Calculated properties

bare Cu(111), surface Cu atom (bonded to 9 Cu, and to N of the adsorbate; 0.2 Å above the adsorbate-free surface's top heavy atom) beside intact adsorbed NMe3, coverage 1.14 per nm²
functional: r2SCAN ΔSCF on r2SCAN+rVV10 geometries
remark: its lab check passed, but had no case like this
Cu 2p3/2 XPS peak position on a Fermi-referenced binding-energy scale calibrated with one measured line: 932.43 eV
Cu 2p3/2 core-level shift with respect to the substrate line: -0.38 eV
initial-state Cu 2p3/2 chemical shift referenced to the substrate signal: -0.34 eV
relaxation contribution to the Cu 2p3/2 chemical shift with respect to the substrate peak: -0.04 eV

V_O in a-In-Ga-Zn-O (In:Ga:Zn = 1:4:1), 174-atom model no. 7
functional: DFT (r2SCAN)
remark: a learned potential made the glass; not checked against measurements
average relative energy across all O sites, each only locally relaxed, with the most stable configuration found as zero, charge +2: 1.73 eV
standard deviation of the energy over all O sites at charge +2, each only locally relaxed: 0.75 eV

wurtzite GaN [P63mc], Pd on Ga's site, net spin 2 μB at charge +1 and 3 μB at charge 0
functional: HISS
remark: such values missed their lab check
0 K emission peak width (FWHM) for capture of a CBM electron by the +1 charge state: 0.44 eV

F_O defect in a-In-Ga-Zn-O with a cation ratio of In:Ga:Zn = 1:1:4, O site coordinated by one Ga (1.84 Å), two Zn (1.99, 2.25 Å) and one In (2.18 Å) in the pristine host, Fermi level at CBM, relative to ½F2 and ½O2
functional: hybrid DFT (HSE06)
remark: a learned potential made the glass; not checked against measurements; one site in one model
formation energy in charge state +1: -0.51 eV

rutile TiO2 with 1 Ca for Ti and 2 Ta for Ti in 16 formula units, lowest arrangement found, stress-free, space group P1, the ideal rutile cell's axes a ≤ b, single domain at 0 K and fixed strain
functional: DFT (PBEsol)
remark: the same calculation in r2SCAN+rVV10 missed its lab check; the rutile cell can't hold a distortion that may lower it; functionals disagree on how polar it is; the cell is polar, so this may be a frozen ferroelectric's response; undoped rutile TiO2 comes out much too soft
smallest eigenvalue of the static dielectric tensor: 125
principal static dielectric constant ε_2 (ε_1 ≤ ε_2 ≤ ε_3): 152
largest eigenvalue of the static dielectric tensor: 308

bare Ru(0001) slab, reaction [CHO2]* + Hf(NMe2)4 → NMe2* + [CHO2]Hf(NMe2)3* (Hf(NMe2)4 = tetrakis(dimethylamido)hafnium) at a full inhibitor layer of HCOOH (bound by HCOOH → CHO2* + ½ H2; 7.6 per nm²), slab cell with a surface area of 1.57 nm²
functional: optB88-vdW//r2SCAN+rVV10
remark: not checked against measurements; an inhibitor lifts off the surface, over an unknown barrier; includes a rearrangement of the surface
saddle-point energy relative to the isolated reactants: 1.19 eV
activation energy from the adsorbed state: 2.30 eV

H2O2(a) → 2 OH(a) over Ni(111)
functional: RPBE//rev-vdW-DF2
remark: the saddle is mainly another motion than the bond's breaking
reaction barrier measured from the adsorbed reactant: 0.09 eV
E_TS − E(gas-phase reactant): 0.05 eV

Si(100)-(2×1), with one OH and one H on each dimer, and every OH on the same side of the row, O atom (in ClMoO2; bonded to Mo; one of 2 alike) of the adsorbed product of the step O-H* + MoO2Cl2 → O-MoO2Cl* + HCl, coverage 0.85 per nm²
functional: HSE06 ΔSCF on r2SCAN+rVV10 geometries
remark: not checked against measurements; the product may have lower forms; less sure, as electrons probably drifted into a level that the hole pulls down
ΔBE(O 1s) vs. O bonded to Mo in MoO2Cl2(g): -2.99 eV

alpha-germanium(II) telluride [R3m, no. 160], N on the Te site
functional: r2SCAN+rVV10 with HSE06 band edges + a hydrogenic model with r2SCAN's band mass
remark: spin-orbit coupling matters here, and is left out; this method missed its lab check
(0/−1) charge transition level above the VBM: 0.00 eV
(0/−1) charge transition level below the CBM: 0.72 eV

4H-SiC (P63mc) with Bi on 2.78% of the C sites (1.3×10²¹ cm⁻³), periodic array of neutral dopants, site beside 4 Si (hexagonal), at the undoped r2SCAN lattice, site symmetry 3m, no spin-orbit coupling
functional: TASK on r2SCAN geometries
remark: not checked against measurements; another form is close in energy, and other methods may prefer it
Fermi level position above the conduction band edge of the undoped host in the rigid-band approximation (RBA) at the same electron count: 0.431 eV
D(E_F) for rigid bands of the pure host at matched electron density: 7.2e+21 per eV per cm³

the gas-phase dissociation AlMe2(OAc) → AlMe(OAc) + CH3
functional: r2SCAN-D4//ωB97X-D3(BJ)
remark: not checked against measurements
BDE(0 K): 3.42 eV

aqueous cleavage of the Si-Si bond of SiF-Si under the dimer of a nine-atom cage cut from Si(100) and capped with H (a cluster model of silicon) by water, direct mechanism in pure water, no adduct, 3 extra explicit H2O
functional: r2SCAN-D4/SMD//B3LYP-D4
remark: this method missed its lab check
Gibbs free energy of the reactant complex relative to the separated reactants at 25 °C: 23.6 kJ mol⁻¹
relative Gibbs energy ΔG of the intermediate (bond cleaved, incoming group bound to the central atom, 25 °C, separated reactants as zero): 66.5 kJ mol⁻¹
ΔG‡ of TS2 (2 H transfers) measured from the separated reactants at 25 °C: 58.0 kJ mol⁻¹
relative Gibbs energy of the post-reaction complex (25 °C, separated reactants as zero): -68.2 kJ mol⁻¹